Simulation summary

| crystal | system | method | remark | result |
|---|---|---|---|---|
| bare Cu(110) | ordered monolayer of the thiol C6H6S (R-SH → RS* + ½ H2, R = phenyl), 3.19 molecules per nm², 2 per cell | BEEF-vdW on rev-vdW-DF2 geometries | not checked against measurements | surface work function prior to functionalisation 4.65 eV |
| oxygen adatom on the (111) face of iridium with a pre-existing C5H5 adlayer of 1.2 rings per nm² | 1.61 nm² cell | optB88-vdW//rev-vdW-DF2 | the same calculation in rev-vdW-DF2 missed its lab check on clean surfaces; the clean surface's cell may differ in width | ΔE$_{ads}$ relative to the clean surface (positive = weaker adsorption) 0.03 eV |
| amorphous InGaZnO$_4$ cooled from the melt at 3 K/ps | O atom (neighbours Ga at 1.80 Å (which has 4 O), Zn at 1.96 Å (4 O), Zn at 1.99 Å (5 O); 3.98 Å from the defect) at an O vacancy holding one H (charge -1; as H on metal; the missing O was bonded to 2 In and 2 Zn; nearest metals In at 1.7 Å, Zn at 1.9 Å, In at 2.1 Å, Zn at 2.4 Å and Ga at 3.4 Å) | r²SCAN | not checked against measurements; a learned potential made the glass; it may ionize in a larger cell; metals trap two of the electrons, and in HSE06 such forms are almost never as stable as charge +1; without the cell's charged background, about 0.2 eV higher per unit of positive charge; with the core hole its sign may differ | initial-state chemical shift of the O 1s binding energy from its mean in the defect-free film -0.78 eV; initial-state chemical shift of the O 1s XPS binding energy from the same atom's defect-free value -0.94 eV |
| oxygen-vacancy–sulfur complex near the interface of an amorphous Al$_2$O$_3$ film on amorphous InGaZnO$_4$ | 0.4 Å into the amorphous Al2O3 from interface 2 | HSE06 | one site in one model; a metastable level; the defect moves or rebonds away from this site; includes a wider rearrangement of the stack; an unsure charge correction; its depth differs with its charge; this method missed its lab check | ε(+6/+4) − E$_{VBM}$, a-InGaZnO$_4$ 1.82 eV |